{"formula": "Zr(SiCl3)Cl3⁻(g) → Zr(SiCl3)Cl2(g) + Cl⁻(g)", "xc": "ωB97M-V//ωB97X-D3(BJ)", "remark": "not checked against measurements", "ΔE_diss(0 K) [eV]": 3.37}
{"formula": "gas-phase dissociative electron attachment e⁻ + AlH2(SiMe3) → AlH2⁻ + SiMe3", "xc": "r2SCAN-D4//ωB97X-D3(BJ)", "remark": "not checked against measurements", "thermochemical threshold at 0 K [eV]": 1.74}
{"formula": "amorphous Si42C10O64 cell representing H-free SiOC with 9 at.% C", "case": "reaction Si-O + HCl → Si-Cl + H-O of one molecule with one Si-O bond, at one 1.7 Å bond picked for a low transition state, with the attacked Si bonded to 3 O and 1 C, and the leaving O to 2 Si at an angle of 125° to the bond", "xc": "r2SCAN+rVV10", "remark": "this method missed its lab check on reaction energies; the glass is a bond-switching model", "reaction Gibbs energy at 25 °C and 1 bar partial pressure of each gas [eV]": -0.41, "reaction Gibbs energy at 400 °C and 1 bar partial pressure of each gas [eV]": 0.17, "reaction Gibbs energy at 900 °C and 1 bar partial pressure of each gas [eV]": 0.90}
{"formula": "t-Hf0.5Zr0.5O2 (space group P42/nmc) with 3.12% Si on cation sites and 3.12% uncompensated V_O per O site", "case": "stress-free, one quasi-random Zr16Hf15SiO62 cell", "xc": "r2SCAN", "remark": "not checked against measurements; the tetragonal cell is distorted, and is tetragonal only on average", "pseudocubic short-axis length [Å]": 5.067, "intermediate-length cell edge in the pseudocubic setting [Å]": 5.075, "longest pseudocubic lattice parameter [Å]": 5.219}
{"formula": "amorphous Al2O3 with 7.2 OH per nm²", "case": "surface O atom (bonded to 2 Al, and to O of the adsorbate; 3.3 Å below the adsorbate-free surface's top heavy atom) beside adsorbed atomic O, coverage 0.90 per nm²", "xc": "r2SCAN ΔSCF on r2SCAN+rVV10 geometries", "remark": "one small patch, and a learned potential made the glass; the surface is metastable, as it has a lower form; at best metastable, as a reacted form is lower; a bond of the surface opens", "initial-state part of BE(O 1s) − BE(substrate O 1s) [eV]": 2.05}
{"formula": "splitting of surface-bound Ru(CH2C(CH)CH2)(CO)3 into surface-bound Ru(CO)3 and CH2C(CH)CH2 on ruthenium(0001)", "xc": "harmonic transition-state theory on RPBE//rev-vdW-DF2", "remark": "only an estimate, as no saddle converged", "log10 of the reverse rate coefficient in s⁻¹ per surface site at 300 °C, for unit coverages of the reacting species": 10.6}
{"formula": "amorphous Si3N4 with 4.3 NH2 and 4.3 NH per nm²", "case": "F atom (bonded to W; one of 5 alike) of intact adsorbed WF6, coverage 0.86 per nm²", "xc": "r2SCAN on r2SCAN+rVV10 geometries", "remark": "one small patch, and a learned potential made the glass; the surface is metastable, as it has a lower form; partly dissociated, with a bond stretched by over 18%", "ground-state q_Bader(F) [e]": -0.59, "initial-state F 1s CLS range over like atoms (max − min) [eV]": 0.27}
{"formula": "alpha-quartz SiO2", "sg": "P3221, no. 154", "case": "iron interstitial, net spin 4 μB at charge 0 and 3 μB at charge -1", "xc": "HISS", "remark": "such values missed their lab check", "structural relaxation energy of the q = 0 state from the atomic positions of the q = -1 state [eV]": 1.40, "structural relaxation energy of the q = -1 state from the atomic positions of the q = 0 state [eV]": 1.14}
{"formula": "gaseous ZrF(NMe2)2", "case": "name: bis(dimethylamido)fluorozirconium", "xc": "binary-encounter-Bethe (BEB) theory on Hartree-Fock orbitals with an ωB97M-V threshold", "remark": "not checked against measurements; Hartree-Fock's electronic state may differ from DFT's", "σ_ion (total, electron impact, 8 eV) [Å²]": 0.540, "σ_ion (total, electron impact, 10 eV) [Å²]": 1.12, "σ_ion (total, electron impact, 12 eV) [Å²]": 2.01, "σ_ion (total, electron impact, 15 eV) [Å²]": 3.60, "σ_ion (total, electron impact, 20 eV) [Å²]": 7.55, "σ_ion (total, electron impact, 30 eV) [Å²]": 13.8}
{"formula": "PH3⁺ + BCl3 + 2e⁻ fragmentation channel of gas-phase BCl3(PH3) under electron impact", "xc": "ωB97M-V//ωB97X-D3(BJ)", "remark": "not checked against measurements", "thermochemical threshold at 0 K [eV]": 10.01}
{"formula": "amorphous oxide with a metal composition of In:Ga:Zn = 1:3:6", "case": "O atom (bonded to 1 Ga and 3 Zn; 2.62 Å from the defect) at interstitial H (charge -1; as H on metal; nearest metals Zn at 1.6 Å, Ga at 2.4 Å, Zn at 2.8 Å, Zn at 2.9 Å and Zn at 3.0 Å)", "xc": "HSE06 on r2SCAN geometries", "remark": "such values missed their lab check; a learned potential made the glass; usually not the lowest form at this charge; the sign means little, as η is near 1", "electric quadrupole coupling constant C_Q of the O-17 nucleus [MHz]": -3.25}
{"formula": "one In atom on unsupported monolayer h-BN with a hole formed by removing one N and its three neighbours, its 6 rim atoms replaced with O", "xc": "r2SCAN+rVV10", "remark": "this method missed its lab check", "maximum binding energy over all sites, relative to the free atom (positive = bound) [eV]": 0.47, "relative energy of the permeation transition state (reference: isolated atom) [eV]": 0.38, "E_f at the lowest-energy site (μ_In = bulk In) [eV]": 2.17, "energy relative to bulk In at the transition state for passing through [eV]": 3.03, "most favourable site energy, adatom on the perfect sheet taken as zero [eV]": -0.15, "relative energy of the pass-through transition state (zero: adatom on pristine sheet) [eV]": 0.70}
{"formula": "L12 ScPd3", "sg": "Pm-3m, no. 221", "case": "r2SCAN structure", "xc": "LAK", "resistivity–mean free path product, constant-λ approximation [×10⁻¹⁶ Ω m²]": 13.6}
{"formula": "O vacancy in the vicinity of the a-Al2O3/a-HfO2 interface", "case": "3.0 Å into the amorphous HfO2 from interface 2, at a site bonded to 2 Hf", "xc": "HSE06", "remark": "one site in one model; a lower structure may be missing; this method missed its lab check", "vertical trap level ET − EV(a-HfO2) for charge +2 → +1 [eV]": 5.02, "Franck-Condon shift in the final state of the +2 → +1 charge transition [eV]": 1.19, "vertical trap level ET − EV(a-HfO2) for charge +1 → +2 [eV]": 2.48, "Franck-Condon shift in the final state of the +1 → +2 charge transition [eV]": 1.34, "ΔQ between the relaxed geometries of charge states +2 and +1 [amu^½ Å]": 6.2}
{"formula": "isolated neutral Sb–Pt diatomic system", "case": "lowest electronic state found, head-on collision, by centre-of-mass energy", "xc": "scalar-relativistic ωB97M-V", "remark": "not checked against measurements", "apsis of the collision at 300 eV [Å]": 1.015, "apsis of the collision at 1000 eV [Å]": 0.762, "apsis of the collision at 3000 eV [Å]": 0.561}
{"formula": "bixbyite In2O3", "sg": "Ia-3, no. 206", "case": "hydrogen dopant on an oxygen site", "xc": "DD-RSH-CAM", "remark": "a further charge may be stable; this method missed its lab check", "highest stable charge state [e]": 1, "minimum stable charge state [e]": 0.00}
{"formula": "gas-phase reaction SiCl3(NHEt) → SiCl3(NH2) + C2H4", "xc": "PBE0-D3(BJ)", "remark": "not checked against measurements", "ΔH‡ (298 K), one step [kJ mol⁻¹]": 300.7, "single-step entropy of the transition state relative to the reactants at 298 K and 1 bar [J/(mol K)]": -1}
{"formula": "amorphous oxide with a metal composition of In:Ga:Zn = 1:3:2", "case": "O atom (bonded to 2 Ga; 2.73 Å from the defect) at an O vacancy (charge 0; the missing O was bonded to 2 Ga and 1 Zn; nearest metals Ga at 1.6 Å, Ga at 1.7 Å, Zn at 1.8 Å, Ga at 3.7 Å and Zn at 3.9 Å)", "xc": "HSE06 on r2SCAN geometries", "remark": "such values missed their lab check; a learned potential made the glass", "electric quadrupole coupling constant C_Q of the O-17 nucleus [MHz]": -5.58}
{"formula": "gas-phase reaction AlH(CH3)F → AlF + CH4", "xc": "r2SCAN-D4//PBE0-D3(BJ)", "remark": "not checked against measurements", "heat of reaction, ΔH, at 298 K [kJ mol⁻¹]": 68.4}
{"formula": "amorphous TiO2 with 4.1×10¹⁴ OH/cm²", "case": "reaction [C2H5O]* + Ru(EtCp)2 → EtCp* + [C2H5O]Ru(EtCp) (Ru(EtCp)2 = bis(ethylcyclopentadienyl)ruthenium) at a full inhibitor layer of ethanol (bound by EtOH + OH* → C2H5O* + H2O; 4.1 per nm²), less one molecule per cell,, 1.46 nm² cell, gas at 10 Pa", "xc": "transition-state theory on optB88-vdW//r2SCAN+rVV10", "remark": "not checked against measurements; from a constrained structure, not a true saddle; one patch of a glass that a learned potential made; the constraint may raise the top; the products lie above the transition state; with estimated vibrations", "log10 of the first-order rate constant for reaction of the adsorbed species, in s⁻¹, at 250 °C": -11.8}
{"formula": "Ag(111)–Rh(111) junction of two fcc metals", "case": "listed from the bottom up, matched at 13:16 surface cells, strained by up to 1.4%, each crystal's close-packed rows turned from the last one's by 14°", "xc": "r2SCAN", "remark": "this method missed its lab check; an idealized interface; it has moments that may be an artifact", "interfacial work of adhesion, Rh overlayer on Ag [J/m^2]": 2.34}
{"formula": "atomic N adsorbed on bare RuO2(110)", "case": "coverage 0.85 per nm²", "xc": "RPBE", "remark": "the same calculation in r2SCAN+rVV10 missed its lab check; the slab's magnetism is unchecked; at best metastable, as a reacted form is lower in r2SCAN+rVV10", "adsorption energy (negative if bound) [eV]": -3.73, "adsorption energy per half N2 molecule consumed, free N2 as reference [eV]": 1.33}
{"formula": "reaction NiCp(NO)* → Ni(cyclo[CCHCHCHCH])(NO)* + H* on Si-terminated NiSi2(111)", "xc": "rev-vdW-DF2", "remark": "this method missed its lab check; the barrier may be too low, as DFT didn't follow the whole path", "activation energy from the adsorbed reactant [eV]": 1.26, "apparent activation energy relative to the gas-phase reactant [eV]": -0.28}
{"formula": "neodymium-doped Hf0.5Zr0.5O2 in the polar Pca2_1 phase, Nd on 18.8% of cation sites with compensating V_O on 4.69% of O sites", "case": "stress-free, one quasi-random Hf13Zr13Nd6O61 cell, single domain, axis 1 the long one and 3 along the polarization as counted from fluorite", "xc": "r2SCAN", "remark": "not checked against measurements; the polar phase is strongly distorted", "C11 [GPa]": 314, "C22 [GPa]": 365, "C33 [GPa]": 362, "C23 [GPa]": 122, "C13 [GPa]": 101, "C12 [GPa]": 118}
{"formula": "fluorinated w-ZnO(0001) (5.6 bridging F nm⁻²) after O → 2 F substitution at 5.5 O sites nm⁻²", "case": "removal of one surface atom as ZnF2(g), 1.08 nm² cell", "xc": "r2SCAN+rVV10", "remark": "not checked against measurements; an upper bound; the polar slab has an unscreened field", "ΔE_rem (minimum over sites found, any ligands supplied by the surface) [eV]": 4.08}
{"formula": "gas-phase release of a singly charged iodine cation from TiI3⁺ to form TiI2", "xc": "ωB97M-V//ωB97X-D3(BJ)", "remark": "not checked against measurements; includes a large, rough spin-orbit shift; unsure, as CCSD(T) disagrees", "ΔE_diss(0 K) [eV]": 4.31}
{"formula": "amorphous InGaZnO4", "case": "Ga atom (bonded to 5 O at 1.85 to 2.19 Å), defect-free, quenched sample 1", "xc": "HSE06 on r2SCAN geometries", "remark": "such values missed their lab check; a learned potential made the glass", "C_Q (e²qQ/h) of ⁷¹Ga [MHz]": -9.1}
{"formula": "Cl-terminated Si(100)-(2×1) (one Cl per dimer atom)", "case": "etch step (*Si)2(*SiCl)SiCl → the surface without it + SiCl2(g) (SiCl2 leaving, with its neighbour's Cl; biaxially strained by -2%), 1.14 nm² cell", "xc": "rev-vdW-DF2//r2SCAN+rVV10", "remark": "r2SCAN+rVV10 missed its lab check on desorption; for the first to leave a perfect terrace", "reaction energy to separated products [eV]": 4.48}
{"formula": "amorphous Ti35Al15N50 with one added Si atom", "case": "relaxed from the largest voids, mean over sites", "xc": "PBEsol on r2SCAN geometries", "remark": "not checked against measurements; a learned potential made the glass", "formation energy in the Si-rich limit (bulk Si reference) [eV]": 0.19}
{"formula": "(100) twin boundary of monoclinic HfO2", "xc": "r2SCAN", "remark": "not checked against measurements", "ideal work of separation [J/m^2]": 3.77}
{"formula": "4H-SiC", "case": "niobium dopant on a silicon site, 4H polytype, quasi-cubic (k) Si site, charge +1, no free-carrier scattering, 1e20 defects/cm³, averaged over directions", "xc": "HSE06 (partly with r2SCAN force constants) + T-matrix and Boltzmann transport", "remark": "the same calculation in r2SCAN missed its lab check on dopants that give free carriers; the defect's scattering is probably a little low; from a small supercell, whose images affect the defect strongly", "lattice thermal conductivity at 300 K with defect scattering from force-constant changes only [W/m-K]": 281}
{"formula": "gas-phase reaction WCl6 + HF → WFCl5 + HCl", "xc": "transition-state theory on ωB97M-V//PBE0-D3(BJ)", "remark": "not checked against measurements; the barrier from the reactants' complex may be much higher", "log10 of the reaction frequency per molecule (s⁻¹) in 100 Pa of co-reactant at 200 °C": -5.3, "log10 of the reaction frequency per molecule (s⁻¹) in 100 Pa of co-reactant at 300 °C": -3.8, "log10 of the reaction frequency per molecule (s⁻¹) in 100 Pa of co-reactant at 400 °C": -2.6}